Calculated properties

| Crystal | Symmetry | System | Functional | Strain averaged over the two transverse directions [%] |
|---|---|---|---|---|
| Co$_{3}$PdPt$_{2}$ | P4/mmm | +1.6% uniaxial strain along [110] | PBEsol | -0.559 |
| Ni$_{4}$Zn | R$\bar{3}$m | -2.4% uniaxial strain along [0001] | PBE | 0.691 |
| AlBaGeH | P3m1 | -1.5% uniaxial strain along [0001] | PBEsol | 0.252 |
| Nb2O5 | Pbam | +0.5% uniaxial strain along [010] | r2SCAN | -0.362 |
| CGe$_{2}$Si$_{2}$Sn | P3m1 | -2% uniaxial strain along [0001] | r2SCAN | 0.370 |
| Ga$_{2}$LaO$_{6}$Y | R32 | +2% uniaxial strain along [0001] | PBEsol | -0.432 |
| Cd$_{3}$Se$_{2}$Te$_{2}$Zn | P3m1 | -3% uniaxial strain along [0001] | PBE | 0.981 |
| MnCoSeTe | P3m1 | +1% uniaxial strain along [0001] | PBEsol | -0.418 |
| Al$_{3}$As$_{2}$P | P3m1 | -1% uniaxial strain along [11-20] | PBE | 0.243 |
| BiLaOS$_{2}$ | P4/nmm | -0.75% uniaxial strain along [110] | PBE+D3(BJ) | 0.195 |
| Al$_{2}$AsSb | R3m | -3% uniaxial strain along [0001] | PBEsol | 0.716 |
| GaInPSb | R3m | +0.75% uniaxial strain along [0001] | PBEsol | -0.216 |
| Hf$_{2}$N$_{5}$Ti$_{2}$Zr | R$\bar{3}$m | -0.75% uniaxial strain along [0001] | PBE | 0.220 |
| Cs2PtC2 | P-3m1 | +1.5% uniaxial strain along [0001] | PBEsol | -0.276 |
| RbLuSe2 | R-3m | +1.5% uniaxial strain along [0001] | PBE | -0.312 |
| NSc$_{3}$Se$_{3}$ | P$\bar{6}$2m | +3% uniaxial strain along [11-20] | PBEsol | -0.689 |